DFT results

Within r²SCAN, a (100) film of TiCo₄Ge₆ (about 9 Å thick (on the ordered crystal's own axes), with Pd for the outermost Co) is found to have a WF of 4.6 eV.

The (0001) surface of 9R Li (R-3m) (7.4 Å film) was studied in vdW-DF, where its WF equals 2.8 eV. In the lab, Li (Im-3m) shows a work function of 2.93 eV (polycrystal, field emission).

Within HSE06, Y₄N₂S₂Se (C2/m, no. 12) is found to have a ΔHf of -2.1 eV atom⁻¹.

Within r²SCAN, Zr replacing Sr in ordered Sr₀.₁₂₅Ca₀.₈₇₅ (Fm3̄m, no. 225) (1 in 4) is found to have a lattice constant a of 11.15 angstrom, an average distance from the dopant site to its 12 nearest neighbors of 3.752 angstrom and a change in average atomic volume of -3.352 %.

Nb₈Fe (Fmmm, no. 69) was studied in HSE06, where its theoretical electronic band gap equals 0.0 eV.

Within GFN1-xTB (tight binding), O replacing N (site 2 of 2) in B₃N₂As (R32, no. 155) (6.25% O) (remark: doubtful: it relaxed to a cell whose proportions differ from the given one's by over 8%) is found to have a theoretical widest DOS gap near the Fermi level EF of 1.605 eV and a theoretical E_LUMO − E_HOMO of 0.000 eV.

CsLuTe₂ (R3̄m, no. 166) was studied in HSE06, where its theoretical electronic band gap equals 2.0 eV.

A (100) slab of Cd₂HgS₂Te (Imm2, no. 44) (12.9 Å film) was studied in HSE06, where its electron affinity (EA) equals 4.1 eV.

Gd replacing Ba in cubic BaZrO₃ (Pm3̄m, no. 221) (25% Gd) was studied in HSE06 (remark: doubtful), where its net magnetic moment of the simulation cell (spin only) equals 7 μ_B and its largest local magnetic moment (spin contribution) equals 6.971 μ_B.

P replacing S (next to 2 S) in NaTlS₃ (Cm, no. 8) (1 in 18) was studied in r²SCAN, where its net magnetic moment of the simulation cell (spin only) equals 1 μ_B and its largest local magnetic moment (spin contribution) equals 0.248 μ_B.

Ca replacing Sn in A15 Nb₃Sn (1 in 8) was studied in HSE06, where its electronic DOS in a window of about ±0.4 eV centered on the Fermi energy equals 0.821 states/eV per atom.

Within PBEsol, a (010) slab of MgY₃Ir₃Zn₂ (Amm2, no. 38) (12.2 Å film) is found to have an electronic DOS in a window of about ±0.2 eV centered on the Fermi energy of 0.413 states/eV per atom.

HfNiGe (Pnma, no. 62) was studied in r²SCAN, where its volume per atom equals 15 Å³/atom.

Within AM05, a (112̄0) slab of La₂CuZnSi₂ (P6̄m2, no. 187) (8.3 Å film) (remark: doubtful: it includes the strain energy of another functional's geometry) is found to have a surface energy of 1.5 J m-2.

P substituting for B in MgRh2PtB (P4/mmm) (1 in 8) was studied in r2SCAN+SOC, where its electronic DOS in a window of about ±0.4 eV centered on the Fermi energy equals 0.575 states/eV per atom.

Within r²SCAN, B replacing N in cubic antiperovskite Ni₃ZnN (1 in 8) is found to have an electronic DOS in a window of about ±0.4 eV centered on the Fermi energy of 0.673 states/eV per atom.

Within PBEsol+DMFT, CsCuF₃ (I4/mcm, no. 140) is found to have a largest paramagnetic-state d-shell local moment at long times of 0.951 μ_B and a max. instantaneous d moment of 0.981 μ_B.

As replacing S (site 3 of 3) in TaMo₃S₆Se₂ (P6̄m2, no. 187) (1 in 18) was studied in rVV10, where its substitution energy equals 1.8 eV.

Within WC, the neutral Nb vacancy (site 2 of 2) in YLuNb₂O₈ (P2, no. 3) (24-atom cell) is found to have a net magnetic moment of the simulation cell (spin only) of 5 μ_B and a largest local magnetic moment (spin contribution) of 1.117 μ_B.

Within r²SCAN, Zr replacing Hf (site 4 of 5) in MgHf₁₂In₃ (P4/mmm, no. 123) (4.17% Zr) is found to have an electronic DOS in a window of about ±0.4 eV centered on the Fermi energy of 0.811 states/eV per atom.

A neutral P interstitial defect in ZrNiSi (Pnma, no. 62) (24-atom cell) was studied in LDA, where its electronic DOS in a window of about ±0.4 eV centered on the Fermi energy equals 0.502 states/eV per atom.

The neutral Ba vacancy in BaCaMg (I4mm, no. 107) (27-atom cell) was studied in r²SCAN, where its mean outward displacement of first-shell atoms from the defect site equals -0.019 angstrom and its maximum atomic displacement in the host lattice equals 0.212 angstrom.

LuZn12 (C2/m) was studied in HSE06, where its electronic DOS in a window of about ±0.4 eV centered on the Fermi energy equals 0.192 states/eV per atom.

Within HSE06, a (010) slab of InGa₂PSb₂ (Cm, no. 8) (8.5 Å film) is found to have a mean distance to the closest neighbouring atom of 2.485 angstrom, a height difference between the highest and lowest nuclei in the film of 7.215 angstrom and a closest atom–atom distance of 2.319 angstrom.